DFT results

The (100) surface of Ag₂Al in C2/m, no. 12 (film thickness 9.9 Å) was studied in EAM (force field), where its specific surface energy equals 1.07 J/m2.
Within DFT (PBEsol), the (112̄0) surface of Li₄SrBi₂ in R3̄m, no. 166 (film thickness 4.8 Å) is found to have a specific surface energy of 0.57 J/m2.
Within PET-OMat-S (machine-learned potential), the (010) surface of ZrTiN in C2/m (4.7 Å film) is found to have a specific surface energy of 1.99 J/m2.
The (100) surface of Zn₂In₃ in P4/mbm, no. 127 (film thickness 7.2 Å) was studied in DFT (PBEsol), where its specific surface energy equals 0.56 J/m2.
Within DFT (PBEsol), the (100) surface of CoTi₂Si₂ in P4/mbm, no. 127 (film thickness 5.9 Å) is found to have a specific surface energy of 2.56 J/m2.
Within DFT (r2SCAN), the (100) surface of CaPdAlSi₂ in I4̄m2, no. 119 (film thickness 4.1 Å) is found to have a specific surface energy of 1.20 J/m2.
Within hybrid DFT (HSE06), the (110) surface of K3BP2 in C2/c (18.5 Å film) is found to have a specific surface energy of 0.24 J/m2.
The (100) surface of ordered Hf₀.₅Ti₀.₅B₂ in I4̄m2, no. 119 (film thickness 9.5 Å) was studied in DFT (PBEsol), where its specific surface energy equals 3.97 J/m2.
The (101̄0) surface of Nb in P6₃/mmc, no. 194 (film thickness 14.1 Å) was studied in EAM (force field), where its specific surface energy equals 1.64 J/m2. In the lab, Nb (Im-3m) shows a mean surface energy of 2.21 J/m² (at melting point, in vacuum, zero creep).
Within SevenNet-0 (machine-learned potential), the (110) surface of Ni₄ZnAl₃ in P4/mmm, no. 123 (film thickness 8.1 Å) is found to have a specific surface energy of 1.21 J/m2.
Within revTPSS, the (010) surface of MgHg₂S₃ in Imm2, no. 44 (film thickness 6.1 Å) (remark: doubtful: it includes the strain energy of another functional's geometry) is found to have a specific surface energy of 0.22 J/m2.
The (110) surface of TaRu2Fe in Fm-3m (4.3 Å film) was studied in DFT-LDA (remark: doubtful: it includes the strain energy of another functional's geometry), where its specific surface energy equals 2.96 J/m2.
Within DFT (r2SCAN), the (110) surface of Hf₃MnN in Cmcm, no. 63 (film thickness 9.3 Å) (remark: doubtful) is found to have a specific surface energy of 1.78 J/m2.
The (112̄0) surface of HfNbCN in P3m1, no. 156 (film thickness 6.2 Å) was studied in DFT-LDA (remark: doubtful: it includes the strain energy of another functional's geometry), where its specific surface energy equals 3.46 J/m2.
The (10-10) surface of YZrP2 in R-3m (8.8 Å film) was studied in hybrid DFT (HSE06) (remark: doubtful: it includes the strain energy of another functional's geometry), where its specific surface energy equals 1.94 J/m2.
Within DFT (r2SCAN), the (010) surface of Y2Ni2Sn in Immm (11.1 Å film) is found to have a specific surface energy of 1.27 J/m2.
The (010) surface of La₃In₂ in Immm, no. 71 (film thickness 7.4 Å) was studied in DFT (PBEsol), where its specific surface energy equals 1.01 J/m2.
Within AM05, the (100) surface of SrLa4Te5 in I4/mmm (6.8 Å film) (remark: doubtful: it includes the strain energy of another functional's geometry) is found to have a specific surface energy of 0.74 J/m2.
Within MACE-MPA-0 (machine-learned potential), the (112̄0) surface of NbCoGe in P6₃mc, no. 186 (film thickness 8.0 Å) is found to have a specific surface energy of 2.18 J/m2.
The (101̄0) surface of Y₃RuAl₃Sn₂ in P6̄2m, no. 189 (film thickness 12.4 Å) was studied in DFT (PBEsol), where its specific surface energy equals 1.22 J/m2.
Within DFT (r2SCAN), the (010) surface of LaAs2 in P21/c (13.7 Å film) is found to have a specific surface energy of 0.79 J/m2.
The (110) surface of ordered Hf₀.₅Zr₁.₅Au in P4mm, no. 99 (film thickness 4.6 Å) was studied in DFT (r2SCAN), where its specific surface energy equals 1.81 J/m2.
The (101̄0) surface of Ru₂RhAl₃ in P3̄m1, no. 164 (film thickness 7.3 Å) was studied in DFT (r2SCAN), where its specific surface energy equals 2.83 J/m2.
Within DFT (PBEsol), the (001) surface of tetragonal CsReO₄ in I4₁/amd, no. 141 (film thickness 7.3 Å) is found to have a specific surface energy of 0.12 J/m2.
The (101) surface of Nb₃Pd₂ in I4/mmm, no. 139 (film thickness 5.5 Å) was studied in HISS (remark: doubtful: it includes the strain energy of another functional's geometry), where its specific surface energy equals 2.35 J/m2.
The (100) surface of Sc2Ru3Al in Cmmm (6.5 Å film) was studied in DFT (PBEsol), where its specific surface energy equals 2.27 J/m2.
Within MACE-MPA-0 (machine-learned potential), the (110) surface of Mo₃GeSi₅ in Imm2, no. 44 (film thickness 12.2 Å) is found to have a specific surface energy of 2.35 J/m2.
Within DFT (PBEsol), the (11-20) surface of NaMgCuF6 in P312 (7.7 Å film) is found to have a specific surface energy of 0.59 J/m2.
Within PET-OMat-S (machine-learned potential), the (101) surface of Mg₅Ag₄Cu in P4/mmm, no. 123 (film thickness 12.6 Å) is found to have a specific surface energy of 1.01 J/m2.
The (100) surface of WPd₃ in Pmmn, no. 59 (film thickness 9.0 Å) was studied in DFT (PBEsol), where its specific surface energy equals 2.18 J/m2.
The (100) surface of HfPtPd₂ in I4/mmm, no. 139 (film thickness 4.0 Å) was studied in BEEF-vdW (remark: doubtful: it includes the strain energy of another functional's geometry), where its specific surface energy equals 1.84 J/m2.
The (001) surface of ordered Ge₀.₅Si₀.₅O₂ in P4̄2₁m, no. 113 (film thickness 5.6 Å) was studied in DFT (r2SCAN), where its specific surface energy equals 1.10 J/m2.